We ran PBE+D3(BJ) on monoclinic W2ZrMoTe8 (space group Pm) and found that its D(E) averaged from about 0.4 eV below to about 0.4 eV above EF is 0.416 states/eV per atom and its ΔH_mix relative to WMoTe4 (Pmn21) and WZrTe4 (Pmn21) is 7.017 meV per atom.
We ran optB88-vdW on a neutral S vacancy (site 3 of 3) in Cd2SSe (space group P3m1) (36-atom cell) and found that its theoretical widest gap in the density of states around EF is 0.979 eV and its theoretical occupied-unoccupied gap is 0.979 eV.
We ran r2SCAN+D3(BJ) on SbGaSe2Te (space group C2/m) and found that its E_form is -0.3 eV per atom.
When a 2D sheet of monoclinic ordered Zr0.5Ti0.5Se2 (space group P2/m) (1 ML) is calculated with PET-MAD-S 1.6 (machine-learned potential) (remark: doubtful: it includes the strain energy of another functional's geometry), the cleaving energy is 0.0 J/m2.
We ran revPBE on orthorhombic YRe2GeC (space group Cmcm) and found that its D(E) averaged from about 0.4 eV below to about 0.4 eV above EF is 0.567 states/eV per atom.
We ran HSE06@PBE on a 2D sheet of monoclinic Ge4NF4Cl (space group Cm) (1 ML) and found that its theoretical energy band gap is 4.1 eV.
When rock-salt yttrium monophosphide is calculated with r2SCAN meta-GGA, the length of lattice vector a is 5.683 Å. As measured, YP (Fm-3m) has a = 5.661 Å (NaCl type).
We ran DFT-LDA on a 2D sheet of trigonal ordered AlSe0.5S0.5 (space group P3m1) (4L) and found that its VBM depth below vacuum is 5.8 eV.
We ran SevenNet-0 (machine-learned potential) on the point defect Sb_Mn in tetragonal Sc2MnSe4 (space group I4_1/amd) (site fraction 1/4) and found that its substitution energy E_sub is 1.1 eV.
When a (110) thin film of W (tungsten) (ca. 11 Å thick, outermost tungsten exchanged for titanium) is calculated with DFT (PBEsol), the E_vac − EF is 4.5 eV.
When Si substituting for Ga in GaInSb2 (space group P3m1) (11.1% Si) is calculated with DFT (PBE), the D(E) averaged from about 0.4 eV below to about 0.4 eV above EF is 0.119 states/eV per atom.
When the (100) surface of BaRhAgAs2 (space group I-4m2) (6.7 Å film) is calculated with DFT (PBEsol), the E_vac − EF is 3.5 eV.
When a (100)-oriented tetragonal ordered Sn0.5Ge0.5O2 surface (space group P-42_1m) (thickness t = 4.7 Å) is calculated with SevenNet-l3i5+D3(BJ) (machine-learned potential), the surface energy σ is 1.0 J/m2.
When Ga2AlAs3 (space group P3m1) is calculated with HSE06@PBE, the theoretical Eg^dir is 1.182 eV.
We ran SevenNet-l3i5+D3(BJ) (machine-learned potential) on monoclinic Bi2Sb2Se3S3 (space group Cm) and found that its bulk modulus B is 32 GPa.
We ran PBE+D3(BJ) on a (11-20)-oriented rhombohedral ordered AlP0.5As0.5 surface (space group R3m) (thickness t = 6.0 Å) (remark: doubtful: it includes the strain energy of another functional's geometry) and found that its surface energy σ is 1.1 J/m2.
When a (001)-oriented tetragonal strontium molybdate surface (thickness t = 12.2 Å) is calculated with DFT (PBE), the EA is 3.5 eV.
We ran MS2 on the (11-20) surface of CuPt-ordered GaAlAs2 (space group R3m) (4.0 Å film) and found that its EA is 3.7 eV.
When orthorhombic FeScInS4 (space group Imma) is calculated with MACE-MPA-0 (machine-learned potential), the S-wave velocity of the polycrystalline material is 2.570 km/s and the ΘD (elastic) is 310.5 K.
We ran DFT-LDA on a (001)-oriented tetragonal ordered Mg0.5Zn0.5O surface (space group I4_1/amd) (thickness t = 4.3 Å) and found that its EA is 3.4 eV.
We ran HSE06@PBE on a (11-20)-oriented 4H-zinc sulphide surface (space group P6_3mc) (thickness t = 3.8 Å) and found that its EA is 2.8 eV. When ZnS (cubic, F-43m) is measured, the electron affinity is 3.9 eV (298 K).
When a (010)-oriented MnP-type palladium monosilicide surface (thickness t = 8.6 Å) is calculated with DFT (PBEsol), the surface energy σ is 1.6 J/m2.
We ran rSCAN on Sc substituting for Ta in TiTaSi4 (space group F222) (25% Sc) and found that its D(E) averaged from about 0.4 eV below to about 0.4 eV above EF is 0.263 states/eV per atom.
When orthorhombic HfNb2MnP2 (space group Pmn2_1) is calculated with DFT (PBEsol), the cell volume per atom is 15 Å³ per atom.